Computed values

Q: What does TM give for a neutral Ge-on-Au antisite (4-fold site) in Ba2Au6Ge3 (P31m) (33-atom cell, from the pure elements) (remark: doubtful: it includes the strain energy of another functional's geometry)?
A: The formation energy is -0.2 eV.

Task: estimate the SCAN+rVV10 result for a neutral missing aluminum atom (VAl) (site 1 of 2) in GaAlSb2 (C222) (24-atom cell, from the pure elements) (remark: doubtful: it includes the strain energy of another functional's geometry).
Answer: formation energy 2.6 eV

Q: What does PBEsol give for a neutral missing silicon atom (VSi) (site 1 of 8) in GeSi2 (Pm) (24-atom cell, Si-rich) (remark: doubtful)?
A: The formation energy is 3.1 eV.

Task: estimate the r²SCAN result for a neutral missing iridium atom (VIr) in Y3Ir2Pd (Cmmm) (24-atom cell, from the pure elements).
Answer: formation energy 1.4 eV

Task: estimate the PBEsol result for neutral chromium on the aluminum site (CrAl) in La3CrAl3Ge2 (P31m) (27-atom cell, from the pure elements) (remark: doubtful).
Answer: formation energy 1.6 eV

Task: estimate the HSE06 result for the neutral hydrogen interstitial (H_{i}) in NbRuPt2 (P4/mmm) (32-atom cell, from the pure elements) (remark: doubtful: it includes the strain energy of another functional's geometry).
Answer: formation energy 0.5 eV

Task: estimate the HSE06 result for a neutral missing potassium atom (VK) in KCd4As3 (R-3m) (32-atom cell, from the pure elements) (remark: doubtful: it includes the strain energy of another functional's geometry).
Answer: formation energy 2.4 eV

Q: What does r²SCAN+SOC give for a neutral In vacancy in SrInBi2 (P4/mmm) (32-atom cell, from the pure elements) (remark: doubtful: it includes the strain energy of another functional's geometry)?
A: The formation energy is 0.2 eV.

Q: What does TM give for neutral titanium on the palladium site (TiPd) in Ti2PdAl8 (P4/mmm) (44-atom cell, from the pure elements) (remark: doubtful: it includes the strain energy of another functional's geometry)?
A: The formation energy is 2.6 eV.

Task: estimate the PBEsol result for the neutral lithium interstitial (Li_{i}) in RbKPb2As2 (P3m1) (24-atom cell, from the pure elements) (remark: doubtful).
Answer: formation energy 0.1 eV

Q: What does BEEF-vdW give for a neutral missing titanium atom (VTi) in Sr3Ti2AlO9 (P-3m1) (45-atom cell, from the pure elements) (remark: doubtful: it includes the strain energy of another functional's geometry)?
A: The formation energy is 15.2 eV.

Task: estimate the r²SCAN+D3(BJ) result for a neutral Se-on-Sb antisite (site 2 of 3) in ScSb3Se6 (P1) (30-atom cell, from the pure elements) (remark: doubtful: it includes the strain energy of another functional's geometry).
Answer: formation energy 1.7 eV

Task: estimate the r²SCAN+D3(BJ)+SOC result for a neutral missing hafnium atom (VHf) (site 1 of 2) in Hf3Ta2NbC6 (P-3m1) (36-atom cell, from the pure elements) (remark: doubtful: it includes the strain energy of another functional's geometry).
Answer: formation energy 6.9 eV

Task: estimate the optB88-vdW result for neutral zirconium on the indium site (ZrIn) in Zr2PdNi3In2 (P-4m2) (32-atom cell, from the pure elements) (remark: doubtful: it includes the strain energy of another functional's geometry).
Answer: formation energy 0.2 eV

Q: What does HSE06 give for neutral selenium on the lead site (SePb) (next to 5 S and 1 Se) in Pb2SSe (P4/nmm) (32-atom cell, from the pure elements) (remark: doubtful: it includes the strain energy of another functional's geometry)?
A: The formation energy is 3.3 eV.

Q: What does PBEsol give for neutral selenium on the sulfur site (SeS) (site 3 of 3) in Mg2Pb2S3Se (Pm) (32-atom cell, from the pure elements)?
A: The formation energy is 0.3 eV.

Q: What does MS1 give for a neutral O vacancy (3-fold site) in Na2Li2IrO4 (C2/m) (27-atom cell, from the pure elements) (remark: doubtful: it includes the strain energy of another functional's geometry)?
A: The formation energy is 3.8 eV.

Q: What does MACE-MPA-0 (machine-learned potential) give for the neutral hydrogen interstitial (H_{i}) in CdZn7S7Se (Pm) (32-atom cell, from the pure elements)?
A: The formation energy is 1.0 eV.

Q: What does vdW-DF2 give for a neutral missing iridium atom (VIr) (5-fold site) in La2Ir3NiP4 (P-4m2) (40-atom cell, from the pure elements) (remark: doubtful: it includes the strain energy of another functional's geometry)?
A: The formation energy is 1.5 eV.

Q: What does MACE-MPA-0 (machine-learned potential) give for a neutral missing copper atom (VCu) (site 3 of 3) in Ni4Cu3Al (Pmm2) (32-atom cell, from the pure elements)?
A: The formation energy is 1.3 eV.

Task: estimate the LDA result for a neutral missing zinc atom (VZn) (site 3 of 5) in Mg2HgZn5S8 (P3m1) (64-atom cell, from the pure elements) (remark: doubtful: it includes the strain energy of another functional's geometry).
Answer: formation energy 4.3 eV

Q: What does PBEsol give for the neutral yttrium self-interstitial (Y_{i}) in Y2Au3AgGa4 (P-4m2) (30-atom cell, from the pure elements) (remark: doubtful)?
A: The formation energy is 1.2 eV.

Task: estimate the HSE06 result for a neutral Ge vacancy in Pd2Ni3GeSi3 (Amm2) (36-atom cell, from the pure elements) (remark: doubtful: it includes the strain energy of another functional's geometry).
Answer: formation energy -0.3 eV

Q: What does r²SCAN give for a neutral Ca vacancy in CaPd2Sn (P63/mmc) (32-atom cell, from the pure elements)?
A: The formation energy is 3.2 eV.

Q: What does HSE06 give for neutral cobalt on the selenium site (CoSe) in Ti6CoSe2 (P31m) (27-atom cell, from the pure elements) (remark: doubtful: it includes the strain energy of another functional's geometry)?
A: The formation energy is 3.7 eV.

Q: What does PET-OMat-S (machine-learned potential) give for a neutral missing sulfur atom (VS) in FeCo2S4 (I4_1/amd) (28-atom cell, from the pure elements)?
A: The formation energy is 2.4 eV.

Q: What does PET-MAD-S 1.6 (machine-learned potential) give for neutral zirconium on the tungsten site (ZrW) in ZrTiW2Si8 (C222) (24-atom cell, from the pure elements)?
A: The formation energy is -1.0 eV.

Task: estimate the r²SCAN result for a neutral Y vacancy (11-fold site) in Y6PdBi2 (P31m) (27-atom cell, from the pure elements).
Answer: formation energy 1.6 eV

Q: What does r²SCAN give for a neutral missing sulfur atom (Va_{S}) (site 6 of 7) in W3VS7Se (P3m1) (36-atom cell, from the pure elements) (remark: doubtful: it includes the strain energy of another functional's geometry)?
A: The formation energy is 3.2 eV.

Task: estimate the PBEsol result for the neutral copper interstitial (Cu_{i}) in InGa4AsSb4 (Cm) (30-atom cell, from the pure elements) (remark: doubtful).
Answer: formation energy 1.2 eV

Task: estimate the r²SCAN result for a neutral missing bromine atom (VBr) in YTlGeBr6 (P312) (27-atom cell, from the pure elements).
Answer: formation energy 3.2 eV

Task: estimate the HSE06 result for a neutral Au interstitial in CaPt4Au8 (C2/m) (26-atom cell, from the pure elements) (remark: doubtful: it includes the strain energy of another functional's geometry).
Answer: formation energy 1.5 eV